Q: What does DFT-HSE06 give for UCu2P2O10 in C2/m (+2% biaxial strain in the (010) plane)?
A: The theoretical minimum direct band gap is 3.879 eV and the largest local spin magnetic moment μ_spin is 0.788 μ_B.

Task: estimate the DFT-HSE06 result for CuBSSe in Cc.
Answer: theoretical minimum direct band gap 2.394 eV and median optical transition energy E_med 6.753 eV